Calculated properties

ZnGa2S4 (100) with a TbHg (100) overlayer was studied in r2SCAN+rVV10, where its shortest distance across equals 2.64 Å and its interface dipole equals -1.87 eV.

AlAs (100) with a Cu2GeTe3 (010) overlayer was studied in r2SCAN+rVV10, where its shortest distance across equals 2.35 Å and its interface dipole equals -1.02 eV.